Calculated properties

- (110)-oriented TaPd surface (P4/mmm), 5.9 Å film: AM05 WF 4.00 eV